First-principles data

In the lab, AgBr (Fm-3m) shows a band gap of 2.68 eV. When B1 AgBr is calculated with PBEsol0, the theoretical widest gap near the Fermi level is 2.533 eV and the theoretical gap between filled and empty levels is 2.533 eV.
When Al₂FeMn(110) (Cmcm) (4.1-Å-thick slab) is calculated with PBEsol+DMFT, the theoretical band gap is 0.00 eV.
We ran r2SCAN+rVV10 on VMg₂I₆ (C2/m) and found that its formation energy is -1.37 eV/atom.
We ran HSE06 hybrid DFT on the Si(Ga) defect (next to 4 As) in Ga₂InNAs₂ (Imm2) (with 25% silicon) and found that its density of states within about 0.4 eV of the Fermi level is 0.161 states/eV per atom.
When Pt₈Ir(110) (I4/mmm) (11.7-Å-thick slab) is calculated with optB88-vdW, the density of states within about 0.2 eV of the Fermi level is 1.917 states/eV per atom.
When the Fe(Rh) defect (site 1 of 2) in Rh₂Mo (Pnma) (sublattice concentration 1/16) is calculated with GGA-PBEsol, the substitution energy is 0.59 eV.
We ran HSE06 hybrid DFT on LaYMg5Cd (P4/mmm) and found that its bulk modulus is 42 GPa.
When the Hf(Zr)⁰ defect (site 2 of 2) in ordered Hf₀.₂₅Zr₀.₇₅N (P6̄m2) (32-atom host supercell) is calculated with HSE06 hybrid DFT, the density of states within about 0.4 eV of the Fermi level is 0.204 states/eV per atom.
We ran r2SCAN+rVV10 on CrCoAs₂(100) (Pmn2₁) (3.5-Å-thick slab) and found that its density of states within about 0.4 eV of the Fermi level is 0.527 states/eV per atom, its spin polarisation near the Fermi level is -19.31 % and its largest spin moment on one atom is 2.888 μB.
When the Sr(Ba)⁰ defect in SrBaSi (Pnma) (24-atom host supercell) is calculated with r2SCAN meta-GGA, the largest shift of a host atom is 0.055 Å.
When Zr substituting for Nb (site 1 of 5) in Nb14MoRh (P4/mmm) (1 in 28) is calculated with HSE06 hybrid DFT, the substitution energy is 0.57 eV.
When ZnAuCaSr(010) (Amm2) (4.3-Å-thick slab) is calculated with PBEsol+D3, the density of states within about 0.2 eV of the Fermi level is 0.732 states/eV per atom.